interstitial O in amorphous InGaZnO4 of low density (5.53 g/cm³), at a site where it rests at charge 0 as a peroxide ion, with O bonded to Zn at 2.00 Å, Ga at 2.05 Å, In at 2.38 Å, and O bonded to Zn at 1.97 Å, Zn at 2.11 Å
functional: HSE06 (relaxed in HSE06)
remark: a learned potential made the glass; not checked against measurements, and a related check on crystals missed; one site in one model
transition level ε(0/-) measured down from the CBM: 0.74 eV
transition level ε(0/-) measured from the VBM: 1.93 eV

Zr at the coincidence interface of Cu(111) with Ti-terminated TiN(111), most stable site, one solute atom per 0.66 nm², matched at 4:3 surface cells, rotated by 30°, TiN strained by -2.4% and -2.4%
functional: r²SCAN
remark: an idealized interface, with no sites tried inside the TiN
nearest Cu neighbour distance from the Zr solute: 2.58 Å
nearest Ti neighbour distance from the Zr solute: 2.61 Å
Bader charge of the zirconium solute: 1.19 e
Hirshfeld magnetic moment on the Zr solute atom: 0.00 Bohr magnetons
V_Voronoi of the Zr solute: 14.0 Å^3

adsorbed SiCl4 on bare Ni(111), not dissociated, surface concentration 1.20E14 cm-2
functional: r2SCAN+rVV10
remark: at best metastable, as a reacted form is lower in r2SCAN+rVV10
energy cost of deforming the surface to its adsorbed geometry: 0.01 eV
E_def(adsorbate): 0.00 eV
adsorbate-surface interaction energy E_int at the adsorbed geometry: -0.57 eV
Ec^nl contribution to E_ads: -0.43 eV
change in vibrational zero-point energy (ZPE) due to adsorption: 0.00 eV
maximum harmonic frequency of the adsorbate: 616 cm-1

gaseous tetrakis(dimethylamido)tin (Sn(NMe2)4), Sn atom (bonded to 4 N), isolated molecule
functional: r2SCAN+rVV10
bond length d(Sn-N): 2.03 Å

gaseous MoCp(OH), name: (cyclopentadienyl)(hydroxo)molybdenum
functional: ωB97M-V//ωB97X-D3(BJ)
remark: the singlet is spin-contaminated, so the true gap is probably about twice this
ΔE_elec(singlet − triplet): 0.22 eV

amorphous InGaO_x (In/Ga = 3/1), O atom (neighbours Ga at 1.82 Å (which has 4 O), In at 2.13 Å (6 O), In at 2.28 Å (6 O)), undefected host, quenched structure no. 3, broadening width 1 eV, energies corrected to reproduce the experimental peak in ZnO
functional: r2SCAN with a full core hole
remark: not checked against measurements; a learned potential made the glass
O K-edge absorption intensity at the top of peak 1 of 3 (as a cross section): 0.96 Mb
O K-edge XAS intensity at the top of peak 2 of 3 (as a cross section): 0.91 Mb
O K-edge XANES peak cross-section (peak 3 of 3): 0.32 Mb

(0001) Al0.25Ga0.75N capped with Al2O3, mean line of the regular O atoms inside the amorphous Al2O3 in a stack
functional: PBEsol on HSE06 geometries
remark: one small model of the interface; the glass has partly ordered
RMS deviation of per-atom initial-state O 1s shifts from their mean: 0.44 eV

the gas-phase dissociative ionization e⁻ + ZrF(OH)3 → Zr(OH)3 + F⁺ + 2 e⁻
functional: ωB97M-V//ωB97X-D3(BJ)
remark: not checked against measurements
thermodynamic threshold (T = 0 K): 24.12 eV

polar orthorhombic (Pca21) HfO2 with Al on 12.5% of the cation sites and compensating vacancies on 3.12% of the O sites, with the dopants filling adjacent cation planes in turn, normal to the polar phase's b axis, stress-free, Hf28Al4O62 cell, single domain, axis 1 the long one and 3 along the polarization as counted from fluorite
functional: r²SCAN
remark: not checked against measurements
elastic modulus C11: 333 GPa
elastic modulus C22: 375 GPa
elastic modulus C33: 361 GPa
elastic modulus C23: 120 GPa
elastic modulus C13: 95 GPa
elastic modulus C12: 128 GPa

gas-phase reaction Si(CH3)3(OCH3) + Si(O)(OSiH3)3 → Si(CH2)(CH3)2(OCH3) + Si(OH)(OSiH3)3, second reactant: a molecular model of a non-bridging oxygen, which is an Si-O radical; surface modeled: silica
functional: ωB97M-V//ωB97X-D3(BJ)
remark: not checked against measurements
enthalpy change from reactants to products at 298 K: -83.5 kJ/mol
reaction free energy ΔG at 100 °C and 1 bar: -85.2 kJ/mol
reaction free energy ΔG at 200 °C and 1 bar: -86.1 kJ/mol
reaction free energy ΔG at 300 °C and 1 bar: -87.3 kJ/mol
reaction free energy ΔG at 400 °C and 1 bar: -88.5 kJ/mol

In at the Cu/SiO2 coincidence phase boundary, (111) plane of Cu against the O-terminated (0001) plane of α-quartz SiO2, A = 0.66 nm² per solute, coincidence lattice of 4:1 surface meshes, azimuthal rotation 0°, SiO2 strained by 2.8% and 2.8%
functional: r²SCAN
remark: not checked against measurements; an idealized interface, with no sites tried inside the SiO2; the conductor would break within itself first; the bare oxygen-rich face may have a lower form
solute segregation energy to the free Cu fracture surface relative to a substitutional site in bulk Cu (negative if bound): -1.44 eV

AlHBr(ads) → AlBr(ads) + H(ads) on the Mo(110) surface
functional: RPBE//rev-vdW-DF2
remark: this method puts whole depositions too far uphill; a bond is so stretched that an adsorbate may be little more than its pieces
reaction energy with each species adsorbed separately: -0.55 eV

surface-fluorinated α-Al2O3(0001), 15.3 F nm⁻², reaction Al(TMEDA)* + 3 F* → Al vacancy + AlF3(TMEDA)(g) (TMEDA = tetramethylethylenediamine) at a top Al atom (originally bonded to 3 O and 3 F), periodic surface cell, 1.37 nm² in area
functional: rev-vdW-DF2//r2SCAN+rVV10
remark: not checked against measurements; a state may be metastable
desorption energy of the etching product: 2.46 eV

gaseous Si2Br6, name: hexabromodisilane
functional: binary-encounter-Bethe (BEB) theory on Hartree-Fock orbitals with an ωB97M-V threshold
remark: not checked against measurements
σ_ion (total, electron impact, 70 eV): 27.3 Å²
σ_ion (total, electron impact, 100 eV): 25.7 Å²
σ_ion (total, electron impact, 200 eV): 19.2 Å²
σ_ion (total, electron impact, 500 eV): 10.8 Å²
σ_ion (total, electron impact, 1000 eV): 6.38 Å²

NbNiTe5 [Cmcm], r2SCAN-relaxed structure, a < b < c
functional: r²SCAN
remark: without dispersion, so weakly bound layers or chains may lie too far apart
average Fermi velocity: 6.56 ×10⁵ m/s

isolated system of one neutral antimony atom and one neutral platinum atom, lowest state found, impact parameter b = 0, vs. Ecm
functional: scalar-relativistic Hartree-Fock
remark: not checked against measurements
minimum internuclear distance at a collision energy of 300 eV: 1.020 Å
minimum internuclear distance at a collision energy of 1000 eV: 0.763 Å
minimum internuclear distance at a collision energy of 3000 eV: 0.561 Å

hydrogenated amorphous silicon carbonitride (SiCN:H) with 39% H (modelled as Si36N22C28H54), reaction Si-N + HCl → Si-Cl + H-N of one molecule with one Si-N bond, at one 1.79 Å bond picked for a low product and as typical, with the attacked Si bonded to 4 N, and the leaving N to 3 Si at angles of 112° and 127° to the bond, with the molecule beside it, before it reacts
functional: r2SCAN+rVV10
remark: the glass is a bond-switching model
net Bader charge of the silicon atom under attack: 3.09 e
net Bader charge on the departing N: -2.32 e
Bader charge on the Cl atom of the molecule: -0.32 e
net atomic charge of the transferred H from Bader analysis: 0.31 e

near-interface V_As at the cation-terminated In0.5Ga0.5As(001)/Al2O3 interface, within the In0.5Ga0.5As layer, 7.9 Å from its lower (001) face (cation-terminated) adjoining Al2O3 at interface 2, first shell 2 Ga + 2 In
functional: HSE
remark: one site in one model
total spin magnetization in charge state 0: 1 Bohr magnetons
shortest In-In distance across the vacancy in charge state 0: 3.05 Å
maximum Hirshfeld spin moment on a single atom (Ga), charge state 0: 0.30 Bohr magnetons

an isolated pair of neutral Li and Mn atoms, lowest electronic state found, relative to the separate atoms
functional: scalar-relativistic CCSD(T)
remark: not checked against measurements
interaction energy at a separation of 1.8 Å: 1.795 eV
interaction energy at a separation of 2 Å: 1.096 eV
interaction energy at a separation of 2.2 Å: 0.476 eV
interaction energy at a separation of 2.4 Å: 0.051 eV

bare Cu(111), ordered monolayer of the phosphonic acid C11H26NO3P (R-PO(OH)2 → RPO3H* + ½ H2, R = 11-aminoundecyl)
functional: optB88-vdW on rev-vdW-DF2 geometries
remark: this kind of calculation missed its lab check
grafting density giving the lowest per-molecule energy (of 3.64, 4.55 and 5.21): 4.55 molecules/nm²

LiPt7 [Fm-3m], r2SCAN lattice parameters and atomic positions
functional: r2SCAN + SOC
ρλ at constant λ: 6.28 ×10⁻¹⁶ Ω m²

the gas-phase reaction GeMe3(NCO) → GeMe3 + NCO
functional: CCSD(T)//PBE0-D3(BJ)
remark: not checked against measurements
enthalpy of bond dissociation at 298 K: 443.9 kJ/mol

Si(nPr)Cl3 adsorbed on bare RuO2(110), coverage 0.85 per nm², reacted: split into SiC3H7Cl2 (on O and Ru) and Cl (on Ru), 1 Si-Cl bond opened
functional: r2SCAN+rVV10
remark: this method missed its lab check; the slab's magnetism is unchecked; the slab's magnetism is probably much exaggerated; other products may be lower
adsorption energy of the reacted state relative to the gas-phase molecule (negative if exothermic): -3.23 eV

LaTe3 [Cmcm], crystal structure from r2SCAN, cell edges a, c, b in order of increasing length
functional: r2SCAN + SOC
remark: without dispersion, so weakly bound layers or chains may lie too far apart
G/A (ballistic) across (111): 0.377 ×10¹⁵ S/m²

hydrogen interstitial in an amorphous SiO2 capacitor stack with Pt(111) electrodes, d = 1.7 Å from the electrode's outermost plane, interface 1, 9.9×10¹³ cm^-2
functional: r²SCAN
remark: one site in one model; only its sign was checked against measurements
electron barrier shift (positive for an increase in effective work function): -0.02 eV

reaction Si(CH3)2(N(C(CH3)(NCH3))(CH3))* → Si(CH3)(N(C(CH3)(NCH3))(CH3))* + CH3* on Ru(0001)
functional: r2SCAN+rVV10//rev-vdW-DF2
remark: the same calculation in rev-vdW-DF2 missed its lab check
ETS − EIS, with the adsorbed reactant as initial state: 0.41 eV

gas-phase reaction Rh(MeCp)(chd) → Rh(chd) + MeCp, chd: 1,3-cyclohexadiene
functional: a collision-limit estimate on r2SCAN-D4//PBE0-D3(BJ)
remark: not checked against measurements; a structure keeps a stray imaginary mode
upper-bound log10 k(p→∞) at 200 °C, with k in s⁻¹: -26.8
upper-bound log10 k(p→∞) at 300 °C, with k in s⁻¹: -18.4
upper-bound log10 k(p→∞) at 400 °C, with k in s⁻¹: -12.6

isolated slab with 4 metal-atom layers built from bulk ferroelectric Pca21 ZrO2 in the (011) orientation, c as the polar axis, unpassivated, surface polarity assigned as cleaved
functional: r2SCAN+rVV10
remark: not checked against measurements
bulk energy difference ΔE, parent phase minus monoclinic (P21/c) phase: 34.8 meV per cation

α-cristobalite SiO2(101) with 4.9 single silanols per nm², reaction O-TaCl4* + SiH4 → O-TaHCl3* + SiH3Cl (ligand swap with a co-reactant; following O-H* + TaCl5 → O-TaCl4* + HCl; the grafted Ta is bonded to one O and one OH of the surface), 1.63 nm² cell
functional: r2SCAN+rVV10
d(Ta-H) of the new bond, product: 1.73 Å

gaseous SiBr4
functional: PBE0-D3(BJ)
total dipole moment: 0.00 D
E_HOMO: -8.65 eV
calculated energy gap between the HOMO and LUMO: 6.90 eV
ZPE: 13.7 kJ/mol
S°(298 K): 375 J/(mol K)

the gas-phase dissociation HfH(NMe2)3⁺ → HfH(NMe2)2⁺ + NMe2
functional: ωB97M-V//ωB97X-D3(BJ)
remark: not checked against measurements
energy of dissociation at 0 K: 2.63 eV

β-Si3N4(0001) terminated with 6.0 NH2 and 6.0 NH groups per nm², reaction N-AlMeCl* + NH3 → N-AlCl(NH2)* + CH4 (co-reactant's ligand exchange; following N-H* + AlMe2Cl → N-AlMeCl* + CH4; the grafted Al is bonded to one N and two NH2 of the surface), slab model with a 1.50 nm² lateral cell
functional: transition-state theory on rev-vdW-DF2//r2SCAN+rVV10
remark: r2SCAN+rVV10 missed its lab check on barriers
log10 of the reaction rate per free site in s⁻¹ from the gas at 1 Torr and 100 °C: -9.5
log10 of the reaction rate per free site in s⁻¹ from the gas at 1 Torr and 200 °C: -6.7
log10 of the reaction rate per free site in s⁻¹ from the gas at 1 Torr and 300 °C: -4.9
log10 of the reaction rate per free site in s⁻¹ from the gas at 1 Torr and 400 °C: -3.6
base-10 logarithm of the rate constant (s⁻¹) at 100 °C, with the adsorbed state as the initial state: -4.3
base-10 logarithm of the rate constant (s⁻¹) at 200 °C, with the adsorbed state as the initial state: -0.7